DFT results

According to ωB97M-V//r2SCAN+rVV10, aniline adsorbed on fluorinated bixbyite Y2O3(111), with 9.3 F per nm² (undissociated, 0.52 molecules/nm²) (remark: not checked against measurements; one of several forms of this termination) has an adsorption energy (negative if bound) of -1.18 eV.